Computed values

Q: What does scalar-relativistic r2SCAN give for a neutral C atom interacting with a neutral Bi atom in vacuum (lowest state found, repulsive part of V(R), classical collision of moving C with stationary Bi, lab-frame projectile energy) (remark: not checked against measurements)?
A: The nuclear stopping cross section at 106 eV is 34.1 eV Å², the nuclear stopping cross section at 317 eV is 59.6 eV Å², the nuclear stopping cross section at 1057 eV is 97.9 eV Å² and the nuclear stopping cross section at 3172 eV is 135 eV Å².

Task: estimate the hybrid DFT (HSE06) result for a Nb–N defect pair (Nb_W–N_Se) in 2H-WSe2 in P6_3/mmc (2H polytype, at the measured lattice, charge 0, Cs symmetry, local vibrational mode: the 2nd highest of 3, mainly a stretch of Nb-N).
Answer: harmonic wavenumber ν̃ 595 cm-1

Q: What does RPBE give for an Ir vacancy in the (100) surface of fcc Ir (surface reconstruction not considered) (remark: the same calculation in r2SCAN missed its lab check on pure metals' adatoms)?
A: The migration activation energy is 1.47 eV and the activation energy of diffusion, formation plus migration is 2.06 eV.

Task: estimate the rev-vdW-DF2 result for an ordered monolayer of the amine C18H39N (R-NH2 → RNH2*, R = octadecyl) on bare Co(0001) (3.81 molecules per nm², 1 per cell) (remark: this kind of calculation missed its lab check).
Answer: ML thickness (top atom of uncoated substrate to top atom of film, leaving out H) 16.2 angstrom

Q: What does LAK on r2SCAN geometries give for an In atom (bonded to 5 O; 3.93 Å from the defect) at interstitial H (charge -1; as H on metal; nearest metals Zn at 1.7 Å, In at 2.1 Å, Ga at 2.2 Å, In at 3.2 Å and In at 3.7 Å) in amorphous 4:1:1 indium-gallium-zinc oxide (remark: such values missed their lab check, which had only other elements; a learned potential made the glass; usually not the lowest form at this charge; includes a lasting rearrangement of the glass)?
A: The nuclear quadrupole interaction constant C_Q(¹¹⁵In) is 224 MHz.

Task: estimate the r2SCAN + Boltzmann transport with a constant relaxation time result for Ba in Cmcm (r2SCAN structure, axes a < c < b) (remark: this method missed its lab check on Hall coefficients for a constant mean free path; the structure isn't fully relaxed; the lattice has imaginary phonons at 295 K in one or more functionals).
Answer: 295 K ordinary Hall coeff. (low field, B along a, − for electrons, + for holes) 5.09 ×10⁻¹⁰ m³/C, weak-field ordinary Hall coefficient at 295 K with the magnetic field along the b axis 7.28 ×10⁻¹⁰ m³/C, ordinary Hall resistivity per unit field ρH/B at 295 K for weak B along c (negative for electron-like conduction) 35.7 ×10⁻¹⁰ m³/C and directionally averaged low-field Hall coefficient R0 at T = 295 K 16.0 ×10⁻¹⁰ m³/C

Q: What does hybrid DFT (HSE06) give for near-interface O vacancy in Si2N2O/Si(001) (z = 2.3 Å into a-Si2N2O (z = 0 at interface 2), bonding neighbors: 2 Si) (remark: one site in one model; one charge is only metastable; includes a wider rearrangement of the stack; this method missed its lab check; includes rebonding)?
A: The mass-weighted atomic displacement on charge capture or emission, ΔQ (+1/0) is 16.6 amu^½ Å.

Task: estimate the r2SCAN with semicore states result for an O atom (bonded to 1 In, 1 Ga and 1 Zn at 1.81 to 2.10 Å) in a-InGaZnO4 (low density, 4.75 g/cc) (sample 3, generated by quenching, no defect introduced) (remark: such values missed their lab check; a learned potential made the glass).
Answer: ¹⁷O quadrupolar coupling constant C_Q 4.39 MHz

Q: What does DFT (r2SCAN) give for ZrB2 in P6/mmm (AlB2-type crystal, [2-1-10] shear loading on (0001), cell otherwise free to relax) (remark: past the first instability in r2SCAN)?
A: The lowest Christoffel eigenvalue ρv² over all propagation directions at 24.5% shear strain is 28.9 GPa.

Q: What does ωB97M-V//ωB97X-D3(BJ) give for the splitting of a free SnCl2 molecule into neutral SnCl and Cl fragments (remark: not checked against measurements)?
A: The 0 K bond dissociation energy is 3.91 eV.

Task: estimate the DFT (r2SCAN) result for a substrate-free layer, 1.02 nm thick, parallel to the (001) plane of TiAl in P4/mmm (hkl in the 4-atom cell basis, number of atomic layers = 5, both surfaces terminated by Al).
Answer: Fermi-level DOS per atom 0.826 states/(eV atom)

Q: What does rev-vdW-DF2 give for atomic Cl adsorbed on Si-terminated C54-TiSi2(111) precovered with 13.2 Si per nm² (1.36 nm² cell) (remark: the surface itself rearranges; an adsorbed state may be short-lived; the search may have missed a lower arrangement of the layer)?
A: The adsorbate net charge from Bader charge analysis is -0.74 e, the adsorption-induced work function change is -0.12 eV and the upper end of the adsorbate's harmonic vibrational spectrum is 320 cm-1.

Task: estimate the rev-vdW-DF2 result for the band of the symmetric Mo-F stretch of F bonded to Mo (mixed with the bend of OH bonded to two Al; one mode per cell) at the reacting site after the step O-H* + O-MoF5* → (O)2MoF4* + HF (earlier: MoF6 binds at O-H and loses F as HF) on hydroxylated α-Al2O3(0001), with 15.3 bridging OH per nm² (1.4 nm² cell) (remark: such values missed their lab check in r2SCAN+rVV10; the product may have lower forms; less sure, as it couples to atoms that were held).
Answer: band position (harmonic approximation) 603 cm-1

Task: estimate the r2SCAN+rVV10 result for the reaction MoCl5 → MoCl4* + Cl* at a full inhibitor layer of methanethiol (bound by MeSH → CH3S* + ½ H2; 6.2 per nm²), less one molecule per cell, on TiN (100), bare (1.78 nm² supercell) (remark: not checked against measurements; other bonds change too).
Answer: reaction energy from the separated reactants to the adsorbed products -2.60 eV

Q: What does optB88-vdW//r2SCAN+rVV10 give for the reaction MoCl5 → MoCl4* + Cl* at a full inhibitor layer of trichloro(propyl)silane (bound by Si(nPr)Cl3 → SiC3H7* + 3 Cl*; 1.3 per nm²) on bare W(110) slab (1.48 nm² supercell) (remark: not checked against measurements; other bonds change too; the inhibitors move aside, over an unknown barrier)?
A: The reaction energy from the separated reactants to the adsorbed products is -5.15 eV.

Q: What does r2SCAN-D4//ωB97X-D3(BJ) give for the gas-phase dissociative electron attachment e⁻ + B(OEt)3 → B(OEt)2⁻ + OEt (remark: not checked against measurements; a structure keeps a stray imaginary mode)?
A: The thermochemical threshold at 0 K is 5.09 eV.

Q: What does transition-state theory on optB88-vdW//r2SCAN+rVV10 give for HfCl4 adsorbed on a full inhibitor layer of bis(dimethylamino)dimethylsilane (bound by SiMe2(NMe2)2 → SiC6H17N2* + ½ H2; 1.9 per nm²) on bare Ru(0001) (1.57 nm² cell) (remark: not checked against measurements; with estimated vibrations)?
A: The Arrhenius activation energy for molecular desorption (250 °C) is 0.79 eV, the common logarithm of k_des in s⁻¹ for the molecularly adsorbed species leaving intact at 150 °C is 8.1, the common logarithm of k_des in s⁻¹ for the molecularly adsorbed species leaving intact at 250 °C is 10.0 and the common logarithm of k_des in s⁻¹ for the molecularly adsorbed species leaving intact at 350 °C is 11.2.

Q: What does r2SCAN on r2SCAN+rVV10 geometries give for a Ti atom (bonded to 4 I, and to 2 Ru and 2 Al of the surface) of intact adsorbed TiI4 on clean RuAl(110) slab (1.00 nm⁻² coverage) (remark: partly dissociated, with a bond stretched by over 18%; at best metastable, as a reacted form is lower)?
A: The ground-state partial charge on Ti from Bader analysis is 1.32 e, the Bader charge on core-ionised Ti, counting the hole's positive charge is 0.92 e and the screening electrons gained by the adsorbate with the core hole (Bader count, which overstates charge transfer) is 1.26.

Task: estimate the HSE06 ΔSCF on r2SCAN+rVV10 geometries result for a Cl atom (bonded to Al of the surface) of reacted AlCl3 (split into AlCl2 (on Al and F) and Cl (on Al)) on F-covered AlN(0001) (3 F per 4 topmost Al) (1.00 nm⁻² coverage) (remark: its lab check passed, but had no case like this; the slab has an unscreened polarization field; the slab's own field lowers the top's lines by roughly 0.55 eV against the substrate's; other products may be lower).
Answer: Cl 2p3/2 BE (vs. E_vac of the adsorbate-free surface, one-point calibration to experiment) 204.56 eV

Task: estimate the PBE0-D3(BJ) result for the gas-phase reaction WO2Cl2 + H2O → WO2Cl(OH) + HCl.
Answer: magnitude of the imaginary frequency at the transition state 708 cm-1, d(O-H) of the breaking bond in the transition state 1.286 angstrom, d(W-Cl) of the breaking bond in the transition state 2.752 angstrom, Cl-H distance of the forming bond at the TS 1.469 angstrom and W-O distance of the forming bond at the TS 1.995 angstrom

Q: What does DFT (r2SCAN) give for an interstitial F atom (F_i) in ScAl in Pm-3m (most favorable position, F surrounded by 2 Al and 4 Sc atoms, with respect to F in gaseous F2) (remark: not checked against measurements)?
A: The solution energy without ZPE correction is -3.13 eV and the dissolution energy including zero-point vibrational energy is -3.12 eV.

Task: estimate the DFT (r2SCAN) result for interstitial H in amorphous In-Zn oxide (In:Zn = 2:1) (charge -1, as a hydroxyl whose O is bonded to In at 2.19 Å, In at 2.50 Å, In at 2.57 Å, with the next O 1.99 Å from H) (remark: a learned potential made the glass; this method's wavenumbers just missed their lab check).
Answer: ω(O-H), harmonic stretch 3433 cm-1, d_O-H 0.981 angstrom and Bader charge on H 0.57 e

Task: estimate the PBE0-D3(BJ)//ωB97X-D3(BJ) result for the gas-phase dissociative ionization e⁻ + Re(OMe) → Re⁺ + OCH3 + 2 e⁻ (remark: not checked against measurements).
Answer: thermochemical threshold at 0 K 10.30 eV

Q: What does hybrid DFT (HSE06) give for a Pt–Al defect pair (Pt_Si–Al_Si) in diamond cubic Si (charge 0, spin 1/2, about C1 symmetry, nucleus: Si with 4 Si at 2.35 to 2.36 Å, 3.77 Å from the atom with the most spin)?
A: The local spin population from Voronoi analysis is 0.030 electrons, the net s-electron spin within the atom's projector augmented-wave sphere is 0.002 electrons, the p-orbital spin population in the atom's PAW sphere is 0.012 electrons and the integrated d spin density inside the atomic PAW sphere is 0.001 electrons.

Q: What does LAK on r2SCAN geometries give for an O atom (bonded to 1 In and 2 Ga at 1.82 to 2.25 Å) in amorphous ternary oxide containing indium and gallium in a mole ratio of 3 to 1 (sample 2, generated by quenching, no defect introduced) (remark: such values missed their lab check; a learned potential made the glass)?
A: The ¹⁷O quadrupolar coupling constant C_Q is 4.89 MHz.

Q: What does ωB97M-V/SMD//B3LYP-D4 give for the first transition state in the aqueous cleavage of the Si-O bond of Si(OSiH3)2(SiH3)-OSiH3 (a cluster model of silicon's native oxide) by HF (3 further explicit waters, etchant at 1 mol/L, associative path; at this point: Si-F forms and 2 H transfers)?
A: The bond order (Wiberg) of the Si–O linkage to the departing fragment is 0.70, the central Si atomic charge (IAO) is 1.50 e, the net atomic charge of the leaving O from IAO population analysis is -1.00 e and the Wiberg bond order of the Si–F bond being formed is 0.28.

Task: estimate the ωB97M-V//PBE0-D3(BJ) result for the gas-phase reaction Fe(C6H6)(dmbd) → Fe(C6H6) + dmbd (dmbd: 2,3-dimethylbutadiene) (remark: not checked against measurements; the functionals disagree widely; spin-contaminated).
Answer: ΔH_diss(298 K) of the bond 213.7 kJ/mol, G(products) − G(reactants) at 298 K and 1 bar 156 kJ/mol, G(products) − G(reactants) at 500 K and 1 bar 116 kJ/mol and G(products) − G(reactants) at 700 K and 1 bar 76 kJ/mol

Q: What does a collision-limit estimate on ωB97M(2)//PBE0-D3(BJ) give for the gas-phase reaction Bi(OSiMe3)3 → Bi(OSiMe3)2 + OSiMe3 (remark: not checked against measurements)?
A: The common logarithm of an upper bound on the high-pressure-limit rate constant in s⁻¹ at 200 °C is -19.2, the common logarithm of an upper bound on the high-pressure-limit rate constant in s⁻¹ at 300 °C is -12.2 and the common logarithm of an upper bound on the high-pressure-limit rate constant in s⁻¹ at 400 °C is -7.3.

Q: What does PBEsol + Landauer transport give for the Σ59 (553)[1-10] symmetric tilt grain boundary in fcc Rh (remark: the same calculation in r2SCAN missed its lab check)?
A: The Sharvin-corrected specific resistance is 0.385 fΩ m², the mean electron reflection probability is 46.2 % and the Landauer conductance per unit area is 1.199 ×10¹⁵ S/m².

Q: What does DFT-PBEsol give for ZrO2:Pb (Pca2₁, 3.12% cation-site substitution, 1.56% of O sites vacant for charge balance) (zero external stress, random alloy modelled by one Zr31PbO63 SQS)?
A: The mean static relative permittivity at constant strain is 26.9, the static dielectric constant along the long a axis at fixed strain is 23.3, the clamped static relative permittivity along b is 28.5 and the polar-axis (c) static dielectric constant, strain-clamped is 28.8.

Q: What does harmonic transition-state theory on RPBE//rev-vdW-DF2 give for the elementary step CCHCC* → CHC* + C2* on CoAl(110) with mixed Al/Co termination?
A: The log₁₀ of the forward rate constant kf (s⁻¹) at 200 °C is -1.2, the log₁₀ of the forward rate constant kf (s⁻¹) at 300 °C is 1.2 and the log₁₀ of the forward rate constant kf (s⁻¹) at 400 °C is 2.8.

Task: estimate the HSE06 on r2SCAN+rVV10 geometries result for a freestanding (101)-oriented ZrO2 thin film 4 cation layers thick, cut from the ferroelectric orthorhombic Pca2_1 phase (3 adsorbed H2O per face in a 37 Å² cell, negative face given 1 H⁺ taken from the positive face, polar direction c) (remark: not checked against measurements; sensitive to the arrangement of H; the k-mesh can miss a band edge).
Answer: ionization energy at the positive polar face 6.30 eV, ionization energy (IE) at the face with negative polarization charge 6.63 eV, electron affinity (positive polarization face) 0.95 eV, electron affinity of the negative polar surface 1.28 eV and calculated energy gap (counting any surface states) 5.35 eV